Calculated properties

## Ag₄SnSe₅, (001) slab, around 8 Å in thickness
HSE results
calculated band gap E_g: 0.00 eV

## ThCr2Si2-type BaRu₂As₂ [I4/mmm], (101) surface, 11.8 Å thick layer
GGA-PBEsol results
E_surf: 1.42 J/m^2

## PtSbSe [P3m1], (112̄0) surface, 11.7 Å thick layer
HSE results
work function Φ: 5.10 eV

## monoclinic In₂Ge₂O₇, Ta_In, 16.7% Ta substitution
r²SCAN results
mean dopant–neighbour distance over the 6 closest atoms: 1.998 Å
change in average atomic volume: 1.871 %

## Rb₃LuF₆ [C2/m], (010) surface, 6.6 Å thick layer
GGA-PBEsol results
ionisation energy: 6.17 eV

## TaMo [C2/m], (100) surface, 4.0 Å thick layer
GGA-PBEsol results
work function Φ: 4.25 eV

## Au₆Zn₈Sn [R3̄], Ni_Zn (6-fold site), 1 of 16 replaced
GGA-PBEsol results
DOS within ~0.4 eV of E_F: 0.322 states/eV per atom

## Rb₂LiAlF₆ [P3̄m1], (112̄0) surface, 8.8 Å thick layer
r²SCAN+SOC results
E_vac − E_CBM: 1.18 eV